compound	symmetry	system	method	remark	result
O-vacancy defect in an a-In-Ga-O film composition of In:Ga = 3:1 (atomic)	-	EF at CBM, ½O2 as reference state, 180-atom structure no. 6	HISS	a learned potential made the glass; not checked against measurements	formation energy at the most stable site (charge +2) 2.35 eV; formation energy at the most stable site (charge 0) 2.58 eV
zinc-blende GeSi	F-43m	K on Ge's site, in the growth that favours it most, with chemical potentials relative to the elements of -0.58 eV for K and 0 eV for Ge	r2SCAN with HSE06 band edges	not converged with the cell's size; not checked against measurements	formation energy with Fermi level at valence band top (charge -1) 5.88 eV; formation energy with Fermi level in mid gap 5.33 eV
layer of I adatoms on the Si-terminated (110) surface of Mo3Si	-	surface cell area 1.35 nm²	rev-vdW-DF2	-	work function (7.4 per nm²) 5.05 eV; mean Bader charge per adsorbate (7.4 per nm²) -0.30 e
the reaction H2O* + Cl* → HCl* + OH* on Co/Si-terminated CoSi(100)	-	-	optB88-vdW//rev-vdW-DF2	the same calculation in rev-vdW-DF2 missed its lab check; only an estimate, as no saddle converged; the top lies below the separated reactants or products	activation barrier from the separately adsorbed reactants 0.49 eV
amorphous InGaZnO4 generated with a cooling rate of 3 K/ps	-	Ga atom (bonded to 4 O; 3.60 Å from the defect) at an O vacancy holding one H (charge -1; as H on metal; the missing O was bonded to 1 In and 2 Ga; nearest metals Ga at 1.6 Å, In at 1.6 Å, Ga at 2.2 Å, In at 3.1 Å and Ga at 3.6 Å)	LAK on r2SCAN geometries	such values missed their lab check; a learned potential made the glass; metals trap two of the electrons, and in HSE06 such forms are almost never as stable as charge +1	quadrupole coupling C_Q of ⁷¹Ga 10.7 MHz
(111) face of iridium with one silicon atom incorporated substitutionally in its first atomic layer	-	-	r2SCAN+rVV10 on rescaled rev-vdW-DF2 geometries	the same calculation in rev-vdW-DF2 missed its lab check on pure metals	substitution energy (Si taken from solid Si, Ir returned to solid Ir) -1.14 eV; segregation energy (from the like site 4.4 Å deep, negative if this site is favored) -0.85 eV
bare Ru(0001) surface	-	Cl atom (bonded to 3 Ru of the surface) of reacted WOCl4 (split into Cl3OW (on Ru) and Cl (on Ru)), θ = 0.99 nm⁻²	r2SCAN+rVV10	other products may be lower	shortest bond length Cl-Ru (to the surface) 2.41 Å; longest bond length Cl-Ru (to the surface) 2.51 Å; height above the adsorbate-free surface's top heavy atom 1.9 Å
B at the coincidence interface of Ru(0001) with N-terminated WC-type TaN(0001)	-	substituting for Ru 0.4 Å from the interface plane, one solute atom per 1.01 nm², matched at 16:13 surface cells, rotated by 13.9°, TaN strained by 2.2% and 2.2%	DFT (r2SCAN)	not checked against measurements; an idealized interface, with no sites tried inside the TaN; the solute relaxes over 1 Å off that site	segregation energy from an interstitial site in bulk Ru (negative if bound) -0.76 eV
argutite (GeO2)	-	vacancy-assisted diffusion of substitutional F on O sites, path: the lowest for long-range travel, charge +1	DFT (r2SCAN)	a loosely converged saddle; not checked against measurements	migration barrier 3.46 eV
substitutional CH3 on the S site in a freestanding 2H-WS2 monolayer	-	-	dielectric-dependent range-separated hybrid r2SCAN	-	highest stable charge 1 e; lowest stable charge -1 e
amorphous In-Ga-Zn oxide (In:Ga:Zn = 4:2:3)	-	O atom (of a hydroxyl; neighbours Zn at 2.00 Å (which has 4 O), In at 2.13 Å (6 O), In at 2.22 Å (6 O); H at 1.026 Å; 1.03 Å from the defect) at interstitial H (charge +1; as a hydroxyl; nearest metals Zn at 2.2 Å, Zn at 2.6 Å, In at 2.6 Å, In at 2.7 Å and In at 2.8 Å)	LAK ΔSCF on r2SCAN geometries	a learned potential made the glass; without the cell's charged background, about 0.2 eV higher per unit of positive charge	core-level O 1s binding-energy shift (relative to its element's mean in the defect-free film) 1.38 eV
amorphous Ta2O5 film surface with an areal OH density of 4.7/nm²	-	reaction O-H* + SiMe3(NMe2) → O-SiMe3* + HNMe2 (SiMe3(NMe2) = (dimethylamino)trimethylsilane), A = 1.27 nm², P = 10 Pa	transition-state theory on HSE06-D3(BJ)//r2SCAN+rVV10	not checked against measurements; one patch of a glass that a learned potential made; the slab has a lower form; with estimated vibrations	Arrhenius activation energy of desorption of the gaseous product (250 °C) 0.35 eV; log10 of the rate constant of desorption of the gaseous product in s⁻¹ (250 °C) 11.8